r2SCAN+D3(BJ) predicts that CuSiO3 in Pmma (+3% uniaxial strain along [010], other dimensions held) (remark: not the ground state) has an average nearest-neighbor distance ⟨dNN⟩ of 1.692 angstrom, a shortest Si–X distance (X in the first shell) of 1.618 angstrom and a distance from Si to its farthest first-shell neighbor of 1.678 angstrom.